Within DFT-PBEsol, Mg/Ta co-substituted anatase TiO2 with 4 Mg and 8 Ta on the Ti sublattice per 12 f.u. (lowest-energy configuration found, relaxed to zero stress, space group P-1, parent anatase axes with a ≤ b, single domain at 0 K and constant strain) (remark: the same calculation in r2SCAN+rVV10 missed its lab check) is found to have an average static permittivity ⟨εs⟩ of 19.7, an a-axis static dielectric constant of 21.6, a static relative permittivity along the b axis of 24.5 and a static dielectric constant along c of 13.1.
Within ωB97M-V//ωB97X-D3(BJ), gaseous GeClBr (name: bromochlorogermylene) is found to have a VIE of 10.14 eV.
Within PBE0-D3(BJ)//ωB97X-D3(BJ), gaseous SbH2Et (name: ethyldihydridoantimony) (remark: not checked against measurements; the ion is at best metastable) is found to have an AEA of -0.63 eV and a vertical electron detachment energy of the anion of 0.35 eV.
Within rev-vdW-DF2 with HSE06 band edges, Ag(i) in zirconium dioxide (P42/nmc) (chemical potentials referenced to the elemental phases) (remark: a lower state may be missing; not checked against measurements) is found to have a formation energy (EF = Eg/2) of 4.78 eV and a favored charge state for the Fermi level at the gap center of 1 e.